First-principles data

formula & symmetry & case & functional & remark & result \\
\hline
Ca$_{2}$Au$_{2}$Zn & P4/mbm, tetragonal & (100) surface, t$_{film}$ = 7.3 Å & PET-MAD-S 1.6 (machine-learned potential) & - & surface energy 0.84 J/m² \\
WMo$_{3}$Se$_{7}$Te & Pm, monoclinic & neutral vacancy on the Mo sublattice (next to 6 Se), periodic cell with 24 atoms & DFT-PBEsol & doubtful & net spin moment of the cell 0.000 μB \\